Computed values

1. HfNb3O6 in R-3: DFT (r2SCAN) cell volume per atom 13.9 Å3/atom